[r2SCAN+rVV10] SiH2(NEt2)2 adsorbed on Mo(110), with half a layer of O in threefold hollows (2×1), intact molecule, surface coverage 0.55 nm^-2 (remark: at best metastable, as a reacted form is lower in r2SCAN+rVV10): net Bader charge on the adsorbate = 0.18 e, work function change on adsorption = -0.92 eV
[ωB97M-V//ωB97X-D3(BJ)] the gas-phase ion-pair formation e⁻ + V(NEtMe)2 → V(NEtMe)⁻ + NEtMe⁺ (rearranged) + e⁻ (remark: not checked against measurements): thermochemical threshold energy at 0 K = 7.82 eV
[rev-vdW-DF2] SiH2F2 adsorbed on Si-terminated Mo3Si(110): shortest bond from adsorbate Si to surface Mo = 2.60 Å, shortest bond from adsorbate Si to surface Si = 2.75 Å, shortest bond from adsorbate H to surface Mo = 1.81 Å, F-Si bond length within the adsorbate = 1.62 Å, Si-H bond length within the adsorbate = 1.70 Å
[DFT-r2SCAN] hcp-Ru STGB (20-21)[1-210] with Cu solute, on the most open Ru site of the GB, 1 solute/0.72 nm² (remark: this method missed its lab check): segregation energy from a substitutional site in bulk Ru (negative if bound) = -0.58 eV
[r2SCAN+rVV10] hydroxylated monoclinic HfO2(-111), with 2.3 terminal OH and 2.3 bridging OH per nm², band of the antisymmetric C-H stretch of CH3 bonded to N (the higher in wavenumber of 2 such; 2 modes per cell) at the reacting site after the step O-H* + SiMe2(NMe2)2 → O-SiMe2(NMe2)* + HNMe2, 1.3 nm² cell (remark: such values missed their lab check in r2SCAN+rVV10; the product may have lower forms): harmonic wavenumber (intensity-weighted mean) = 3130 cm-1, anharmonic wavenumber (Morse estimate) = 3004 cm-1, harmonic wavenumber with D in place of H = 2319 cm-1
[RPBE] F interstitial at the coincidence-site-lattice interface between B20 CoSi(001) and Ti-terminated TiN(111), interfacial solute density of one atom per 1.15 nm², 6:15 surface cells in coincidence at 0°, TiN side strained by 1.5% and -2.4% (remark: not checked against measurements; an idealized interface, with no sites tried inside the TiN; the interface was relaxed in a higher electronic state): segregation energy from an interstitial site in bulk CoSi (negative if bound) (most stable site) = -4.61 eV
[DFT-PBEsol] carbon in #227, N_i, in the lowest-energy configuration along its migration path (remark: the same calculation in r2SCAN missed its lab check): relaxation volume (charge 0) = 9.7 Å³
[r2SCAN+rVV10] Si(100)-(2×1):H with H–Si–Si–H dimers, N atom (in C2H6N; bonded to 2 C, and to Si of the surface) of the adsorbed product of the step Si-H* + HfCp(NMe2)3 → Si-NMe2* + HfH(C5H5)(NMe2)2, adsorbate coverage of 0.85 per nm² (remark: the product may have lower forms): bond length N-C = 1.45 Å, bond length N-Si (to the surface) = 1.73 Å, height above the adsorbate-free surface's top heavy atom = 1.7 Å
[HSE06 on r2SCAN geometries] amorphous InGaZnO4 of low density (5.53 g/cm³), O atom (bonded to 3 In and 1 Zn; 3.53 Å from the defect) at an O vacancy (charge 0; the missing O was bonded to 1 Ga and 2 Zn; nearest metals Ga at 1.4 Å, Zn at 1.8 Å, Ga at 2.9 Å, Zn at 3.1 Å and Ga at 3.8 Å) (remark: such values missed their lab check; a learned potential made the glass): quadrupole coupling C_Q of ¹⁷O = -2.30 MHz
[harmonic transition-state theory on r2SCAN+rVV10//rev-vdW-DF2] I loss from SiI3OC(CH3)(CHC(CH3)(O))* to form SiI2OC(CH3)(CHC(CH3)(O))* + I* on IrSi(011) (Si-terminated, axis convention b < a < c) (remark: the same calculation in rev-vdW-DF2 missed its lab check on barriers; a lower, chelated state may have been missed; the barrier may be too low, as DFT didn't follow the whole path): log10 of the forward rate constant in s⁻¹ (200 °C) = 7.6, log10 of the forward rate constant in s⁻¹ (300 °C) = 8.6, log10 of the forward rate constant in s⁻¹ (400 °C) = 9.3
[DFT-r2SCAN] zinc-blende SiGe in F-43m, Cr on Si's site, an ordered alloy, net spin 2 μB at charge 0 and 3 μB at charge -1 (remark: may be a broken-symmetry spin state; the carrier changes its orbital on the way; from an extrapolated curve; such barriers missed their lab check, and real ones can be far lower): classical capture barrier from the configuration-coordinate curves (electron capture at charge 0) = 0.02 eV, classical capture barrier from the configuration-coordinate curves (hole capture at charge -1) = 0.56 eV
[r2SCAN+rVV10] Si(OEt)4 adsorbed on amorphous Al2O3 with 7.2 OH per nm², intact molecule, surface coverage 0.45 nm^-2 (remark: one small patch, and a learned potential made the glass; the surface is metastable, as it has a lower form): shortest bond from adsorbate O to surface Al = 2.03 Å, shortest hydrogen bond (O-H···O, from the surface's H to the acceptor) = 1.79 Å, largest change in C-O bond length on adsorption = 0.057 Å, largest change in Si-O bond length on adsorption = 0.048 Å
[ωB97M-V//ωB97X-D3(BJ)] electron-impact ion-pair formation of Au⁺ and H⁻ from gas-phase AuH (remark: not checked against measurements; unsure, as CCSD(T) disagrees): thermochemical threshold energy at 0 K = 11.10 eV
[r2SCAN ΔSCF on r2SCAN+rVV10 geometries] bare Pt(111), surface Pt atom (bonded to 9 Pt, and to N of the adsorbate; 0.2 Å above the adsorbate-free surface's top heavy atom; one of 2 alike) beside the adsorbed product of the step SiMe3(NMe2) → SiMe3* + NMe2*, coverage 0.94 per nm² (remark: its lab check passed, but had no case like this; the program warned about the relaxation's electronic state; the product may have lower forms): core-level Pt 4f7/2 binding energy (from the Fermi level, calibrated to one measured line) = 71.34 eV, core-level Pt 4f7/2 binding-energy shift (relative to the substrate's own line) = 0.28 eV, initial-state part of the Pt 4f7/2 shift (relative to the substrate's own line) = 0.10 eV, final-state (screening) part of the Pt 4f7/2 shift (relative to the substrate's own line) = 0.18 eV
[scalar-relativistic r2SCAN] pair of neutral S and Mo atoms in vacuum, lowest electronic state found, positive when Mo carries the partial positive charge: dipole moment (0.2 Å apart) = 0.83 D, dipole moment (0.25 Å apart) = -0.50 D, dipole moment (0.3 Å apart) = -1.53 D, dipole moment (0.35 Å apart) = -0.96 D, dipole moment (0.4 Å apart) = -2.93 D, dipole moment (0.45 Å apart) = -2.91 D
[LAK on r2SCAN geometries] amorphous In-Ga-Zn oxide (In:Ga:Zn = 3:1:1), O atom (bonded to 3 In and 1 Ga; 3.31 Å from the defect) at an O vacancy (charge +2; the missing O was bonded to 2 In, 1 Ga and 1 Zn; nearest metals Zn at 2.1 Å, In at 2.4 Å, Ga at 2.5 Å, In at 2.7 Å and Zn at 3.3 Å) (remark: such values missed their lab check; a learned potential made the glass; includes a lasting rearrangement of the glass): quadrupole coupling C_Q of ¹⁷O = -1.02 MHz
[r2SCAN-D4//ωB97X-D3(BJ)] gas-phase dissociation Ru(EtCp)Et(CO)2 → RuEt(CO)2 + EtCp (remark: not checked against measurements): bond dissociation energy at 0 K = 3.59 eV
[optB88-vdW//rev-vdW-DF2] SiH2Cl adsorbed on Ni/Si-terminated NiSi(111) precovered with 1.9 (Cp) per nm², 1.54 nm² cell (remark: the same calculation in rev-vdW-DF2 missed its lab check on clean surfaces): formation energy (against SiH4(g), HCl(g) and H2(g)) = -1.97 eV
[optB88-vdW//rev-vdW-DF2] BH2N(CH3)2 adsorbed on W(110) (remark: the same calculation in rev-vdW-DF2 missed its lab check): adsorption energy (negative if bound) = -2.58 eV, formation energy (against BH3(g), NH3(g), CH4(g) and H2(g)) = -2.38 eV
[PBEsol ΔSCF on r2SCAN+rVV10 geometries] bare Rh(111) surface, F atom (bonded to 2 Rh of the surface) of reacted NF3 (split into N (on Rh) and 3 × F (on Rh)), adsorbate coverage of 1.01 per nm² (remark: its lab check passed, but had no case like this; other products may be lower): core-level F 1s binding energy (from the Fermi level, calibrated to one measured line) = 682.59 eV
[RPBE] bcc Mo(110)/fcc Cu(111) interface with 7.8 C atoms/nm², written bottom/top, 11:14 surface unit cells matched, mismatch strain up to 1.7%, each crystal twisted by 4° from the previous one (close-packed rows) (remark: the same calculation in r2SCAN missed its lab check; an idealized interface; a lower structure may exist): work of separation (at the weakest cut) = 2.13 J/m²
[B3LYP-D4/C-PCM] first intermediate in the aqueous cleavage of the Si-N bond of Si(NHSiH3)3-NH2 (a cluster model of silicon nitride) by HF with HCl, 3 further explicit waters, etchant at 1 mol/L, its parts already together, associative path; at this point: adduct: Si-N distance (bond to the leaving group) = 1.991 Å, Si-F distance (new bond) = 1.741 Å, angle between the new bond and the bond to the leaving group = 179 degrees
[r2SCAN+rVV10] free-standing wurtzite (P6_3mc) AlN(11-20) slab with 10 cation layers, -2% equibiaxial strain, adsorbate-free (remark: not checked against measurements): polar displacement in the film's middle as a share of the bulk's (along the bulk's direction) = 100 %, polar displacement of the cations relative to the anions in the film's middle (in-plane magnitude) = 0.557 Å, polar displacement of the cations relative to the anions in the film's middle (out-of-plane magnitude) = 0.000 Å
[rev-vdW-DF2] CH2CHCCH* + O* → CHCHCCH* + OH* on Ir(211) (remark: not checked against measurements): reaction energy (each species adsorbed separately) = 0.08 eV